First-principles data

QSGW with the vertex gives AlGeTe₃ [No. 162] a vertex-corrected QSGW band gap of 2.15 eV and an Eg^dir (QSGW + vertex) of 2.21 eV.

r²SCAN+rVV10 gives Ca₆N₃HCl₂ [No. 164] a ΔHf of -1.59 eV atom⁻¹.

r²SCAN+U predicts that Ti₂VO₅ [No. 63] has a ΔHf of -3.02 eV atom⁻¹.

r2SCAN predicts that alpha-manganese molybdate (face: (0 0 1)) has a (001) surface energy (lowest-energy termination) of 0.40 J/m².

r2SCAN gives Cr₇Tc [No. 166] a largest local moment of 2.31 μ_B, a spontaneous magnetization of 0.00 T, a magnitude of the spin polarization at the Fermi level of 0.00 % and an energy of the lowest non-ferromagnetic order relative to the ferromagnetic state of -233 meV per magnetic atom.

r²SCAN, against HSE06's band edges predicts that a N atom occupying an O lattice site in B1 magnesium oxide has a defect donor level below the conduction band edge of 5.30 eV, an acceptor ionization energy ΔEA from the valence band edge of 2.63 eV and a depth ΔE of the deepest defect level from the closer of Ec and Ev of 2.63 eV.

the study of a defect (r²SCAN, along one configuration coordinate) gives C on N's site in YAl7N8 [Cm] a full width at half maximum of the defect emission at room temperature of 0.56 eV and a defect electron-phonon coupling strength (Huang-Rhys S) of 12.4.

PBEsol predicts that Ho₃GeSi₄ [No. 190] has a modulus of rigidity of 70 GPa and a Young's modulus (Y) of 169 GPa.

r²SCAN+U gives Li₁₆Mn₇TiTe₈O₄₈ [No. 146] a bulk modulus B0 of 156 GPa.

r2SCAN predicts that the (331) surface of Ni7InSi16 [Fm-3m] (no spin) has a surface formation energy of 0.84 J/m².

r²SCAN+U predicts that CeMnTeO₆ [No. 163] has a crystallographic density Dx of 5.90 g cm⁻³ and an energy relative to competing phases of 34 meV per atom.

r²SCAN+rVV10 gives La₄ON₂ [No. 166] a ΔHf of -1.83 eV atom⁻¹.